DFT-r2SCAN run on ScGaAl2O6 (P-3m1) finished: average electron effective mass = 0.46 m₀
DFT (LDA) run on Ca2AsI (P3m1, #156) finished: average electron effective mass = 0.67 m₀
GLLB-SC run on PbMgZnSe3 (P3m1) finished: average electron effective mass = 0.66 m₀
DFT-r2SCAN run on Cs2RbKCd4P4 (C2/m, #12), ε_biax = +2% in the (010) plane, all other strains zero finished: average electron effective mass = 0.07 m₀
DFT-PBEsol run on Al3Ga3P2As4 (P3m1, #156) (remark: doubtful) finished: average electron effective mass = 0.11 m₀
PBEsol+D3(BJ) run on C22H8S6 (P-1, #2) finished: average electron effective mass = 6.29 m₀
DFT-PBEsol run on Sr4Sb2S (I4/mmm) finished: average electron effective mass = 0.28 m₀
DFT-PBEsol run on SbNO (Cc, #9) finished: average electron effective mass = 0.47 m₀